With RPBE on rescaled r²SCAN geometries (VASP), we obtain for Sc_Au at the (111) intrinsic stacking fault in gold (Au) [Fm-3m, no. 225] (remark: not checked against measurements) a segregation energy at the site closest to the fault plane (negative = bound) of 0.015 eV and a segregation energy at the lowest-energy site near the fault (negative = bound) of -0.006 eV.
Calculations on carbon on a silicon site at a coherent twin boundary (CTB) on (111) in silicon carbide (SiC) [F-43m, no. 216] (rotation twin, q = 0) with HSE06 on r²SCAN geometries (remark: not checked against measurements) yield a segregation energy at the site closest to the fault plane (negative = bound) of 0.029 eV and a segregation energy at the lowest-energy site near the fault (negative = bound) of -0.021 eV.
Calculations on In on B's site at the coherent twin boundary on (111) in BAs [F-43m] (a rotation twin, charge 0) with HSE06 on r²SCAN geometries (VASP) (remark: not checked against measurements) yield a segregation energy at the site closest to the fault plane (negative = bound) of -0.143 eV.
With HSE06 on r²SCAN geometries (VASP), we obtain for bismuth on an arsenic site at a coherent twin boundary (CTB) on (111) in gallium arsenide (GaAs) [F-43m, no. 216] (rotation twin, q = 0) (remark: not checked against measurements) a segregation energy at the site closest to the fault plane (negative = bound) of -0.026 eV.